{"compound": "AuCu5Sn3Bi3", "space_group": "P3m1", "system": "Ni substituting for Cu (site 1 of 5), 1 in 15", "method": "r2SCAN+rVV10", "D(E) averaged from about 0.4 eV below to about 0.4 eV above E_F [states/eV per atom]": 0.388}